Compound & Space group & Case & Functional & Electron affinity [eV] \\
\hline
Ga$_2$GeO$_4$ & Ama2 & (010)-oriented surface, top layer a half layer of O, then Ge, from the bulk band edges & HSE06 & 3.62 \\
CaCo$_3$(P$_2$O$_7$)$_2$ & P2$_1$/c & (100)-oriented surface, top layer O (out of PO), then a half layer of Ca, P (out of PO) and O, from the bulk band edges & r²SCAN+U & 3.70 \\